According to DFT-LDA, Sr2CP2BrI in Cm, no. 8 has a harmonic average of the effective mass of holes over crystal directions of 0.628 m_0.